Q: What does PBEsol give for ordered Mg0.75Cd0.25 (Fm-3m)?
A: The lowest optical-branch frequency at the BZ center (negative for an imaginary mode) is 111.8 cm-1.

Task: estimate the r2SCAN result for AuTa (P4/mmm) (cell parameters taken from TaPt).
Answer: lowest optical-branch frequency at the BZ center (negative for an imaginary mode) 122.9 cm-1

Task: estimate the r2SCAN result for AgAlTe2 (Pmn21) (-1.6% biaxial strain in the (100) plane).
Answer: lowest optical-branch frequency at the BZ center (negative for an imaginary mode) 20.44 cm-1

Q: What does PBEsol give for La2MgO6Si (C2/m)?
A: The lowest optical-branch frequency at the BZ center (negative for an imaginary mode) is 44.32 cm-1, the mean high-frequency relative permittivity is 4.742 and the orientationally averaged refractive index in the long-wavelength limit is 2.178.

Task: estimate the r2SCAN result for BiF6K2Rb (R3) (under biaxial strain of +2% in the (11-20) plane).
Answer: lowest optical-branch frequency at the BZ center (negative for an imaginary mode) 77.79 cm-1, mean high-frequency relative permittivity 2.092 and orientationally averaged refractive index in the long-wavelength limit 1.446

Q: What does r2SCAN give for LaNiSi2 (R-3m)?
A: The lowest optical-branch frequency at the BZ center (negative for an imaginary mode) is 137.1 cm-1, the ρph(300 K) in the ab plane is 17.15 μΩ·cm, the e-ph resistivity at 300 K (I ∥ c) is 26.42 μΩ·cm, the electron-phonon mass enhancement parameter λ is 0.297 and the conduction-electron mean free path at 300 K is 8.799 nm.

Task: estimate the r2SCAN result for Co6MnSi4V (C2/m) (cell parameters taken from MnVCo6Ga4).
Answer: lowest optical-branch frequency at the BZ center (negative for an imaginary mode) 138.0 cm-1

Q: What does PET-OMAD-S (machine-learned potential) give for MgPb3S5Sn (R3m) (under uniaxial strain of -2.4% in the [0001] direction)?
A: The lowest optical-branch frequency at the BZ center (negative for an imaginary mode) is 35.37 cm-1.